Simulation summary

We ran HSEsol on TiSn2S6 (P-31m) and found that its calculated bandgap is 0.88 eV.
When Al4B2N2As3P (P1) (at 15 GPa) is calculated with DFT (PBEsol), the V/N is 13.4 Å3/atom.
When SnAgNi4 (C2/m) is calculated with v2-sregTM (remark: doubtful: the average over energy may be far from the value at the Fermi level itself, and can even change the other way), the average DOS within approximately ±0.2 eV of the Fermi level is 0.902 states/eV per atom.
When CS2 (Cmce) (at 2 GPa) is calculated with QSGW, the calculated direct band gap is 5.177 eV.
When Zr2WVC4 (R-3m) (on the lattice of VWTi2C4) is calculated with PBEsol+DMFT, the largest lasting magnetic moment of any d shell in the paramagnetic regime is 0.118 μ_B, the largest instantaneous d-shell magnetic moment is 1.707 μ_B and the quasi-particle mass in units of the bare band mass is 1.065.
We ran PBEsol+DMFT on Al4Mn8TiTa3 (Pm-3m) and found that its largest lasting magnetic moment of any d shell in the paramagnetic regime is 1.032 μ_B, its largest instantaneous d-shell magnetic moment is 2.150 μ_B and its quasi-particle mass in units of the bare band mass is 2.192.
We ran DFT-LDA on Rh3Fe2Ge (P-3m1) (on the lattice of Fe2Co3Ge) and found that its net magnetization is 0.89 μB/atom.
We ran SCAN+rVV10 on Cr2CdSrO8 (I-4m2) and found that its heat of formation is -2.07 eV per atom.
When Y4AsP2Se (P2/m) is calculated with DFT (PBEsol), the θ_D from elastic constants is 394.3 K.
We ran mBJ on ordered Ba0.8Ca0.2Te (R-3m) and found that its calculated direct band gap is 2.655 eV.
We ran MS2 on cubic perovskite BaSiO3 and found that its heat of formation is -2.49 eV per atom. Measurements on BaSiO3 (P212121) find a formation enthalpy of -1623.6 kJ/mol (298 K).
When Ta5Zr3N8 (Amm2) (on the lattice of Ta5Nb3N8) is calculated with rVV10, the average DOS within approximately ±0.4 eV of the Fermi level is 0.321 states/eV per atom.
When Al2In2STe3 (P3m1) is calculated with r²SCAN+D3(BJ), the hole conductivity effective mass (directional harmonic mean) is 0.297 m_0.
When Zn5HgS5Se (P3m1) is calculated with DFT (PBEsol), the hole conductivity effective mass (directional harmonic mean) is 0.426 m_0, the Voigt–Reuss–Hill shear modulus is 28.41 GPa, the VRH-averaged elastic modulus E is 75.23 GPa, the elastic tensor component C11 is 107.8 GPa and the elastic tensor component C12 is 53.43 GPa.
When ZrGa2-type Al2Ti (+2.25% shear strain between [001] and [010]) is calculated with HSE06 hybrid DFT, the average DOS within approximately ±0.2 eV of the Fermi level is 0.301 states/eV per atom.
When Pd7NiB4 (Cm) (-1.6% uniaxial strain along [001]) is calculated with DFT (PBEsol), the V/N is 12.1 Å3/atom.